GaAlO3 (gallium aluminum oxide) (R32) (under biaxial strain of +2% in the (0001) plane) was studied in PBEsol, where its lattice strain perpendicular to the (0001) planes equals -1.277 %. Within PBEsol, In3GaO6 (R3) (-1% biaxial strain in the (0001) plane) is found to have a lattice strain perpendicular to the (0001) planes of 1.014 %. Within PBE, Zn5S3SeTe (R3m) (-1.2% biaxial strain in the (0001) plane) is found to have a lattice strain perpendicular to the (0001) planes of 0.729 %. Within PBE+D3(BJ), Ga8Se5S3 (P3m1) (-4.5% biaxial strain in the (0001) plane) is found to have a lattice strain perpendicular to the (0001) planes of 2.562 %.